Simulation summary

r²SCAN+rVV10 with HSE06 band edges run on RuAl(110) on HfGeO4(001) (scheelite structure) finished: electron barrier = 1.69 eV
r²SCAN+rVV10 with HSE06 band edges run on TiN (110)/1L-SnSe₂ junction (remark: the sheet didn't stay whole; this method failed a lab check: a barrier's change between two contacts, against spectra) finished: electron barrier = 0.003 eV, hole barrier = 1.432 eV
r²SCAN with HSE06 band edges run on film of RhGa on SiGe (100) (remark: this method failed its lab check) finished: electron barrier = 0.75 eV, hole barrier = 0.29 eV
r²SCAN+rVV10 with HSE06 band edges run on CdCN₂ (01-12) covered by ThIr₅ (10-10) (remark: this method failed a lab check: a barrier's change between two metals on one substrate) finished: electron barrier = 1.52 eV, hole barrier = 2.08 eV
r²SCAN+rVV10 with HSE06 band edges run on InP (110) covered by CoGa (110) (remark: this method failed a lab check: a barrier's change between two metals on one substrate) finished: electron barrier = -0.04 eV, hole barrier = 1.42 eV
r²SCAN with HSE06 band edges run on Hf2Si on GaN(000-1) (remark: this method failed its lab check) finished: electron barrier = 0.84 eV, hole barrier = 2.31 eV
r²SCAN+rVV10 with HSE06 band edges run on I4/mmm MoSi2(110) on Cmcm AgCuS(001) (remark: this method failed a lab check: a barrier's change between two metals on one substrate) finished: electron barrier = 0.83 eV, hole barrier = 0.30 eV
r²SCAN+rVV10 with HSE06 band edges run on monolayer WS2 on Cd(0001) (remark: this method failed a lab check: a barrier's change between two contacts, against spectra) finished: electron barrier = 0.307 eV, hole barrier = 1.759 eV
r²SCAN+rVV10 with HSE06 band edges run on ferroelectric orthorhombic HfO₂ (100) covered by Ta₆S (10-1) (remark: this method failed a lab check: a barrier's change between two metals on one substrate) finished: electron barrier = 1.54 eV, hole barrier = 4.50 eV
r²SCAN with HSE06 band edges run on film of Y₃Si₅ on Si (110), with interfacial Hf (remark: this method failed its lab check) finished: electron barrier = 0.44 eV, hole barrier = 0.67 eV
r²SCAN+rVV10 with HSE06 band edges run on Pnnm CrB4(100) on P-3m1 La2O3(0001) (remark: this method failed a lab check: a barrier's change between two metals on one substrate) finished: electron barrier = 1.83 eV, hole barrier = 3.45 eV
r²SCAN run on interface of NiSi2(111) on Si(111), type A (remark: an idealized interface; this method failed its lab check) finished: electron barrier = 0.53 eV, hole barrier = 0.25 eV